SnTe (space group Fm-3m), using the GeTe cell parameters / PBE (remark: doubtful) / near-Fermi-level density of states (DOS, window half-width ≈ 0.2 eV): 0.046 states/eV per atom
Li2Se2Ta (space group P-4m2) / LDA / heat of formation: -0.5 eV atom⁻¹